Ga2Al3N5 (R3m), neutral N vacancy (site 3 of 5), 40-atom cell, from the pure elements / HSE06 hybrid DFT (remark: doubtful: it includes the strain energy of another functional's geometry) / ΔE_f 4.20 eV